Sc3Ni [P6322] by GGA-PBE → heat of formation -0.10 eV atom⁻¹
Ba2HgO6W [I4/m] by r²SCAN → heat of formation -2.40 eV atom⁻¹
MnO6Ta3 [Immm] by GGA-PBE → heat of formation -2.25 eV atom⁻¹
GaH2Rb [Cmcm] by r²SCAN → heat of formation -0.30 eV atom⁻¹
Pd2SbTe [Fm-3m] by r²SCAN → heat of formation -0.14 eV atom⁻¹
Cu2KNaO4 [P21/m] by r2SCAN+rVV10 → heat of formation -1.15 eV atom⁻¹
Ca2CdP2 [Cmc21] by r2SCAN+rVV10 → heat of formation -1.09 eV atom⁻¹
Ge2Na2O7Zr [P-1] by r²SCAN → heat of formation -2.38 eV atom⁻¹
CoLiNiSi [F-43m] by r²SCAN → heat of formation -0.41 eV atom⁻¹
AlK2NaP2 [Ibam] by r²SCAN → heat of formation -0.71 eV atom⁻¹
Bi2HgTe3 [P-3m1] by r2SCAN+rVV10 → heat of formation -0.20 eV atom⁻¹
Ag3BaP3Ra2 [P-62m] by r2SCAN+rVV10 → heat of formation -0.80 eV atom⁻¹
CsRhTiO4 [Pmmn] by r2SCAN+rVV10 → heat of formation -2.23 eV atom⁻¹
FeHg2O6W [C2/m] by r2SCAN+U → heat of formation -1.37 eV atom⁻¹
Cs2F4Sr [I4/mmm] by r²SCAN → heat of formation -3.43 eV atom⁻¹
La2MgMnNi8 [P-4m2] by r²SCAN → heat of formation -0.22 eV atom⁻¹